Q: What does r²SCAN on r²SCAN+rVV10 geometries give for a surface O atom (bonded to 3 Zr, and to Ti of the adsorbate; 1.0 Å below the adsorbate-free surface's top heavy atom) beside the adsorbed product of the step O-H* + Ti(NMe2)4 → O-Ti(NMe2)3* + HNMe2 on hydroxylated m-ZrO2(-111) at a bridging OH coverage of 4.5 nm⁻² (coverage 0.75 per nm²) (remark: the product may have lower forms)?
A: The ground-state QTAIM charge of O is -1.34 e and the Bader atomic charge q(O) in the core-hole final state, hole charge counted is -0.84 e.

Q: What does r²SCAN on r²SCAN+rVV10 geometries give for a surface O atom (bonded to 2 La, and to Hf of the adsorbate; 0.2 Å below the adsorbate-free surface's top heavy atom) beside the adsorbed product of the step O-H* + Hf(NEtMe)4 → O-Hf(NEtMe)3* + HNEtMe on hydroxyl-covered hexagonal La2O3(0001) bearing 10.0 OH groups per square nanometer (coverage 0.83 per nm²) (remark: one of several forms of this termination; the surface is metastable, as it has a lower form; the product may have lower forms; a little less sure, as it converged slowly)?
A: The Bader atomic charge q(O) in the core-hole final state, hole charge counted is -0.79 e.